Computed values

Compound & Case & Functional & Remark & Transition level above valence band of amorphous InGaZn4O7 (+4/+3) [eV] & Transition level above valence band of amorphous InGaZn4O7 (+3/+2) [eV] \\
\hline
V_O–N complex near the a-HfO2/a-InGaZn4O7 interface & a-InGaZn4O7 side of interface 1, d = 2.7 Å & r2SCAN & one site in one model; one charge is only metastable; the glass itself may hold the carrier; the defect moves or rebonds away from this site; includes a wider rearrangement of the stack; an unsure charge correction; its depth differs with its charge; the same calculation in HSE06 missed its lab check & 1.45 & 1.64 \\